Computed values

the gas-phase protolysis Rh(MeCp)(chd) + HBr → Rh(chd)Br + MeCpH (MeCpH: 1-methylcyclopentadiene, chd: 1,3-cyclohexadiene) was studied in transition-state theory with Eckart tunneling on ωB97M-V//ωB97X-D3(BJ) (remark: this method missed its lab check on rates; a lower saddle may exist), where its decadic logarithm of the fraction of reactive collisions in the infinite-pressure limit at 100 °C equals -14.1, its decadic logarithm of the fraction of reactive collisions in the infinite-pressure limit at 200 °C equals -12.1, its decadic logarithm of the fraction of reactive collisions in the infinite-pressure limit at 300 °C equals -10.8 and its decadic logarithm of the fraction of reactive collisions in the infinite-pressure limit at 400 °C equals -9.8. A hydroxyl's H at interstitial H (charge -1; with two electrons trapped on metals) in amorphous In-Ga-Zn oxide (In:Ga:Zn = 4:1:1) was studied in r2SCAN meta-GGA (remark: such values missed their lab check, which had only other elements; a learned potential made the glass; some sites may ionize in a larger cell; some sites aren't minima in HSE06; most sites include a lasting rearrangement of the glass; most sites are probably less stable than at charge +1), where its site-averaged ²H quadrupolar coupling magnitude abs(C_Q) over 7 sites with the host O bonded to 3 In equals 0.247 MHz. Within r2SCAN+rVV10, atomic bromine (one atom) on free-standing perfect graphene (remark: barely checked against measurements; may not be converged) is found to have a binding energy at the most stable site (relative to the free atom, positive if bound) of 0.74 eV and an E(adsorbed) − E(sheet) − ½E(Br2), deepest site of 0.41 eV. the transition state of the gas-phase ligand exchange AlF3 + Si(CH3)3(N(CH3)2) → Al(N(CH3)2)F2 + SiF(CH3)3 (singlet PES) was studied in ωB97X-D3(BJ), where its d(Si–F) of the forming bond equals 1.83 angstrom and its Mayer's bond order for the nascent silicon-fluorine bond equals 0.57. A surface Hf atom (bonded to 3 O and 4 F, and to C of the adsorbate; 2.2 Å below the adsorbate-free surface's top heavy atom) beside intact adsorbed AlMe3 on fluorinated (-111) surface of monoclinic HfO2 with 18.3 F atoms per nm² (areal coverage of 0.76 per square nanometer) was studied in r2SCAN ΔSCF on r2SCAN+rVV10 geometries (remark: its lab check passed, but had no case like this; the surface is metastable, as it has a lower form; partly dissociated, with a bond stretched by over 18%; at best metastable, as a reacted form is lower; a bond of the surface opens; less sure for a transition metal in a compound), where its initial-state part of BE(Hf 4f7/2) − BE(substrate Hf 4f7/2) equals 0.49 eV. Within r2SCAN ΔSCF on r2SCAN+rVV10 geometries, a C atom (bonded to 3 H and C; one of 3 alike) of intact adsorbed AlEt3 on Si(100)-(2×1):H,NH2 with one of each on every dimer and all NH2 along the same edge of the row (areal coverage of 0.85 per square nanometer) (remark: not checked against measurements) is found to have a C 1s core-level shift with respect to C bound to 3 H and one C in gas-phase triethylaluminum of -1.82 eV, a ΔEIS(C 1s) vs. C bonded to 3 H and C in gaseous AlEt3 of -0.57 eV and a screening-induced part of the C 1s core-level shift relative to the C bonded to 3 H and C in free Al(C2H5)3 molecules of -1.25 eV. An N atom (bonded to 2 C and Hf, and to Ir of the surface; one of 2 alike) of intact adsorbed Hf(NEtMe)4 on bare Ir(111) (coverage 0.63 per nm²) was studied in r2SCAN on r2SCAN+rVV10 geometries, where its ground-state Bader charge of N equals -1.13 e, its final-state Bader charge of N, including the core-hole charge equals -1.15 e and its increase in the adsorbate's Bader electron population with the core hole (an overestimate of the charge transfer) equals 0.67. Within r2SCAN ΔSCF on r2SCAN+rVV10 geometries, a C atom (bonded to 3 H and C; one of 3 alike) of intact adsorbed tBuOH on Ru(0001) slab with an ordered (2×2) overlayer of O adatoms in threefold hcp positions (¼ monolayer) (areal coverage of 0.99 per square nanometer) (remark: not checked against measurements; the hole is probably overscreened in this small cell) is found to have a core-level C 1s binding-energy shift (relative to C bonded to 3 H and C in gaseous tBuOH, after adding the adsorbate-free surface's work function) of -0.46 eV. aqueous In-P scission with OH⁻ as the etching species (In(OH)2(H2O)-PH2 cluster for InP) (hydrolysis, 1 extra explicit water, 1 M etchant) was studied in DLPNO-CCSD(T)/CBS//B3LYP-D4 plus ωB97M-V/SMD solvation (remark: this method missed its lab check; the metal has fewer neighbors than in many solids, so may react far more easily than its film; the metal may hold too few waters; with so few waters the barrier may be far off; ωB97M-V's barriers on metals are below measured ones), where its ΔG‡(25 °C, largest rise from reactants or any earlier minimum) equals 106.5 kJ/mol and its log10 of the reaction rate per bond in 1/s from the Eyring equation at 25 °C with 1 M etchant equals -5.9. Within HSE06 on r2SCAN geometries, a Ga atom (bonded to 5 O at 1.88 to 2.06 Å) in amorphous indium gallium oxide with an atomic In:Ga ratio of 1:5 (defect-free, melt-quenched sample 4) (remark: such values missed their lab check; a learned potential made the glass; the sign means little, as η is near 1) is found to have a ⁷¹Ga NMR quadrupolar coupling parameter C_Q of -9.4 MHz. a C dangling bond (backed by three C) near the interface of SiO2 on diamond(111) (0.7 Å into the diamond from interface 1, total charge +1, reaction: C-H + H on an anion → bare C + H2) was studied in r2SCAN meta-GGA (remark: one path at one site in one model; not checked against measurements), where its energy of the initial state relative to the neutral dangling bond alone, H2 in the gas and a hole at the valence edge of diamond equals -2.33 eV, its energy of the transition state relative to the neutral dangling bond alone, H2 in the gas and a hole at the valence edge of diamond equals 0.69 eV and its energy of the final state relative to the neutral dangling bond alone, H2 in the gas and a hole at the valence edge of diamond equals 0.32 eV. Within HSE06 on r2SCAN geometries, a Zn atom (bonded to 4 O at 1.88 to 2.14 Å) in amorphous Ga-Zn oxide (Ga:Zn = 1:2) (defect-free, quenched sample 6) (remark: such values missed their lab check; a learned potential made the glass) is found to have a C_Q(⁶⁷Zn) of 27.5 MHz.